| Crystal | Symmetry | Case | Method | Remark | Result |
|---|---|---|---|---|---|
| Br-terminated Ge(111) (one Br per surface Ge atom) | - | etch step (*Ge)2GeBr2 → the surface without it + GeBr2(g) (GeBr2 leaving; once the site has reacted with 1 HBr), 1.25 nm² cell | HSE06-D3(BJ)//r2SCAN+rVV10 | includes the relief of any strain from the step before; includes the strain of a crowded layer; its k-points omit Γ, so the gap may be too wide | theoretical HOMO–LUMO gap of the thin slab after the step (including surface states, any gaseous product removed) 0.51 eV; position of the slab's highest occupied electronic level after the step and loss of any gaseous product (vacuum level set to zero) -6.13 eV; E_LUMO of the reacted slab (E_vac = 0, any gas product removed) -5.62 eV |
| reaction Ru(dmbd)(CO)3* + O* → Ru(CO)3* + CH3C(CH2)C(CH3)CH2O* on Ru(10-15) | - | dmbd: 2,3-dimethylbutadiene | RPBE//rev-vdW-DF2 | the barrier may be far too high, as the path may not begin at the reactant's lowest pose | activation barrier from reactants adsorbed at infinite separation 1.88 eV |
| a-In–Ga–Zn–O with cation ratio In:Ga:Zn = 3:2:1 | - | O atom (bonded to 3 In and 1 Zn; 3.93 Å from the defect) at an O vacancy with one H 2.3 Å away (charge -1; as H on metal; the missing O was bonded to 2 In and 2 Ga; the metals nearest to the vacant site are In at 1.8 Å, Ga at 2.2 Å, In at 2.4 Å, Ga at 2.4 Å and In at 2.8 Å) | LAK on r2SCAN geometries | such values missed their lab check; a learned potential made the glass; metals trap two of the electrons, and in HSE06 such forms are almost never as stable as charge +1 | ¹⁷O quadrupole coupling C_Q (eQV_zz/h) 1.45 MHz |
| Ga-Zn-O in the amorphous phase (Ga:Zn at. ratio 1:1) | - | Ga atom (bonded to 4 O at 1.81 to 1.95 Å) (the higher in coupling of 2 such), defect-free, quenched sample 5 | HSE06 on r2SCAN geometries | such values missed their lab check; a learned potential made the glass | NQCC C_Q for Ga-71 26.9 MHz |
| SnS-type GeS monolayer, uncharged 180° domain wall | - | at -2% strain along the armchair axis with the other axis held, started on a row with an upper metal, two walls per 10 cells | PBEsol | not checked against measurements; the wall may be at a saddle, and functionals differ widely | domain wall energy (negative if stripe domains are favored) 46.39 meV/Å; domain wall thickness from the maximum gradient between adjacent rows 8.0 Å; ratio of the peak polar displacement between domain walls to that of the monodomain layer 0.97 |
| SiO2 on Si0.75Ge0.25(110) strained to Si | - | Si dangling bond (backed by three Si, a centre of the Pb family) near the interface, 0.9 Å into the Si0.75Ge0.25 from interface 1, total charge 0, reaction: Si-H + H2O → Si-OH + H2 | RPBE | one path at one site in one model; not checked against measurements | EIS − [E(neutral passivated site) + E(H₂O, gas)] 0.39 eV; energy of the transition state with respect to a lone neutral passivated site and a free H₂O molecule 1.88 eV; final-state energy EFS measured from the neutral passivated site and gas-phase H₂O at infinite separation 0.05 eV |
| bare monoclinic HfO2(-111) | - | N atom (bonded to H, C and Si, and to Hf of the surface; donating an H bond to O; one of 2 alike) of intact adsorbed SiH2(NHtBu)2, coverage 0.76 per nm² | HSE06 ΔSCF on r2SCAN+rVV10 geometries | its lab check passed, but had no case like this; at best metastable, as a reacted form is lower | N 1s core-level binding energy (CLBE, from the surface's pre-adsorption vacuum level, aligned to one measured peak) 403.47 eV |
| vertically stacked bilayer of HfSSe over ZrS₂ (HfSSe ordered Se-Hf-S from below) in AbC CbA stacking | - | sites lettered from the bottom, anions in capitals, strained to a common lattice | rev-vdW-DF2 | not checked against measurements | dipole potential step (upper vacuum relative to lower vacuum) 109.5 mV |
| amorphous In-Zn oxide (In:Zn = 1:2) | - | O atom (bonded to 2 In and 2 Zn; 3.85 Å from the defect) at interstitial H (charge -1; as a hydroxyl; nearest metals Zn at 2.3 Å, Zn at 2.4 Å, In at 2.8 Å, Zn at 3.0 Å and In at 3.0 Å) | r2SCAN | not checked against measurements; a learned potential made the glass; it may ionize in a larger cell; metals trap two of the electrons, and in HSE06 such forms are almost never as stable as charge +1; without the cell's charged background, about 0.2 eV higher per unit of positive charge; with the core hole its sign may differ | initial-state O 1s core-level shift (CLS) from the mean O binding energy in the defect-free film -0.10 eV; initial-state chemical shift of the O 1s XPS binding energy from the same atom's defect-free value 0.04 eV |
| β-silicon nitride | P6₃/m | Se dopant on a N site, 2c (on the threefold axis) N site, charge -1, no free-carrier scattering, 1e20 defects/cm³ | HSE06 (partly with r2SCAN force constants) + T-matrix and Boltzmann transport | the same calculation in r2SCAN missed its lab check on dopants that give free carriers; the defect's scattering is probably a little low; this method makes the pure crystal's conductivity far too high | average inverse relaxation time for phonon-defect scattering at 2 THz 1.7 ns⁻¹; average inverse relaxation time for phonon-defect scattering at 3 THz 25 ns⁻¹; average inverse relaxation time for phonon-defect scattering at 4 THz 220 ns⁻¹; average inverse relaxation time for phonon-defect scattering at 6 THz 180 ns⁻¹; average inverse relaxation time for phonon-defect scattering at 8 THz 170 ns⁻¹; average inverse relaxation time for phonon-defect scattering at 12 THz 160 ns⁻¹ |
| low-density non-crystalline InGaZnO₄ (mass density 4.75 g/cm³) | - | Ga atom (neighbours O at 1.78, 1.84, 1.86 and 1.97 Å; nearest metal Ga at 2.94 Å; 3.69 Å from the defect) at an O vacancy with one H 3.6 Å away (charge 0; as H on metal; the missing O was bonded to 1 In, 2 Ga and 1 Zn; the metals nearest to the vacant site are Ga at 1.8 Å, Zn at 2.7 Å, Ga at 3.0 Å, Ga at 3.4 Å and Ga at 3.7 Å) | r2SCAN | a learned potential made the glass; this form is never the stable one in HSE06 | integrated s spin density within the atom's PAW sphere 0.003 electrons; spin-up minus spin-down p occupancy of the atom's PAW sphere 0.004 electrons; spin-up minus spin-down d occupation in the atom's PAW sphere 0.001 electrons |
| rock-salt magnesium oxide | - | Mg monovacancy, net spin 1 μB at charge -1 and 0 μB at charge -2 | DD-r2SCAN + one-dimensional multiphonon theory with HSE06 coupling | from an extrapolated curve; near or past the s-wave limit, so it only shows fast capture; such values missed their lab check badly, and real capture can be far faster | direct multiphonon hole capture cross-section at room temperature, charge state -2 4.1e-14 cm² |
| CH₃CH₂OH* → CH₂CH₂OH* + H* on Mo(110) precovered with 10.7 CO/nm² | - | 1.12 nm² cell | harmonic transition-state theory on RPBE//rev-vdW-DF2 | the barrier may be too high, as the path starts above the reactants' lowest state | log10 kb (s⁻¹ per site, unit coverages) at 300 °C 4.7; log10 of the probability of reaction per impinging gas molecule at 300 °C, provided the layer does not block it -30.7 |
| GaN(0001) with every outermost Ga singly capped (NH₂:NH₃ = 3:1), following NH₂ → Br ligand exchange at 8.6 nm⁻² | - | 1.05 nm² cell | r2SCAN+rVV10 | a rebuilt layer, which a real surface needn't reach; the polar slab has an unscreened field | N_broken (back bonds, per cell) 3 |
| protonolysis reaction In(CH₃)₃(g) + H₂O₂(g) → In(CH₃)₂(OOH)(g) + CH₄(g) | - | - | ωB97X-D3(BJ) | - | 298 K reaction entropy at 1 bar -22.9 J/(mol K); zero-point energy correction to the reaction enthalpy 0.2 kJ mol⁻¹ |
| reaction Rh(MeCp)(chd)* → Rh(MeCp)* + chd* on Rh(111) precovered with 5.7 NH per nm² | - | 1.57 nm² cell, chd: 1,3-cyclohexadiene | harmonic transition-state theory on r2SCAN+rVV10//rev-vdW-DF2 | the same calculation in rev-vdW-DF2 missed its lab check on clean surfaces' barriers; DFT didn't follow the whole path; the slab's lower magnetic state isn't used; may be too fast, as any rise to the separated fragments isn't counted | log10 of the forward rate constant in s⁻¹ at 200 °C -2.3; log10 of the forward rate constant in s⁻¹ at 300 °C 0.5; log10 of the forward rate constant in s⁻¹ at 400 °C 2.4; log10 of the probability of reaction per impinging gas molecule at 300 °C, provided the layer does not block it -8.3 |
| Si(100)-2×1 with the dangling bond of every dimer atom saturated by one F | - | etch step (*Si)2(*SiF)SiF → the surface without it + SiF2(g) (SiF2 leaving, with its neighbour's F; doped with P; P in place of a subsurface Si, two bonds from the site), 1.18 nm² cell | HSE06-D3(BJ)//r2SCAN+rVV10 | r2SCAN+rVV10 missed its lab check on barriers; a state is metallic, and so sensitive to the k-mesh; for the first to leave a perfect terrace; for very heavy doping, and the dopant's effect is uncertain by about 0.1 eV; its electronic state is in doubt; the saddle may be that of another motion | reaction barrier height 4.05 eV; reverse energy barrier ΔE‡ relative to an intermediate 0.93 eV; overall energy barrier (largest increase from any state to a subsequent one, including desorption) 4.30 eV |
| RuAl | Pm-3m | kink in the step along [1-11] on the (110) surface, unreconstructed, from the vicinal (10 7 -2) surface with kinks 12.0 Å apart and terraces 8.9 Å wide, the sort of kink that has 0.5 fewer Al atoms than the crystal and its terraces would have, for the Ru atom with 11 neighbours within 3.09 Å | PBEsol | - | outward displacement from the bulk position normal to the vicinal surface 0.09 Å; average relative bond-length change Δd/d_bulk 0.1 %; occupied d-band center relative to the Fermi level -2.05 eV |
| hexagonal La₂O₃(0001), initially bare, with 7.5 O per nm² each replaced by 2 Cl | - | 1.20 nm² cell | HSE06//r2SCAN+rVV10 | a rebuilt layer, which a real surface needn't reach | VBM of the upper half of the slab vs. vacuum -8.34 eV; LUMO level of the upper half of the slab relative to vacuum -3.51 eV |
| the reaction ScCp2Cl* → ScCpCl* + (Cp)* on Al/Sc-terminated Al3Sc(111) precovered with 2.5 (Cp) per nm² | - | 2.03 nm² cell | harmonic transition-state theory on r2SCAN+rVV10//rev-vdW-DF2 | the same calculation in rev-vdW-DF2 missed its lab check on clean surfaces' barriers; an adsorbed state may be short-lived; the path may rise further; a lower path may have been missed; only an estimate, as no saddle converged; may be too fast, as any rise to the separated fragments isn't counted; DFT didn't follow the whole path | log10 of the forward rate constant in s⁻¹ at 200 °C -1.4; log10 of the forward rate constant in s⁻¹ at 300 °C 1.1; log10 of the forward rate constant in s⁻¹ at 400 °C 2.9 |
| hydroxylated monoclinic ZrO₂(-111) surface (4.5 bridging OH/nm²) | - | surface O atom (bonded to 3 Zr, and to Hf of the adsorbate; 0.8 Å below the adsorbate-free surface's top heavy atom) beside intact adsorbed Hf(NEtMe)4, coverage 0.75 per nm² | r2SCAN on r2SCAN+rVV10 geometries | at best metastable, as a reacted form is lower; a bond of the surface opens | ground-state Bader charge of O -1.36 e; Bader charge of O with the core hole (hole charge included) -0.84 e |
| cubic STO | - | vanadium dopant on a Ti site | G0W0@r2SCAN + r2SCAN relaxation energies | less sure for a partly filled d or f shell; the host's gap is unsure; not converged with the cell's size; not checked against measurements | (+/0) charge transition level above the VBM 2.13 eV |
| cubic Cu (copper) | Fm-3m | brittle cleavage along a (100) sheet of La solutes occupying Cu lattice sites, 3.92 La per nm² or 1 per 4 primitive cells of the plane, neutral cell, cut between atomic planes 1.79 Å apart | r2SCAN | - | unrelaxed cleavage energy at full separation 2.575 J/m² |
| Al(CH₃)I adsorbed on Al/Cu-terminated θ-CuAl₂(101) | - | - | r2SCAN+rVV10//rev-vdW-DF2 | the same calculation in rev-vdW-DF2 missed its lab check | ΔE_form (ref. Al(s), CH₄(g), HI(g), H₂(g)) -1.53 eV |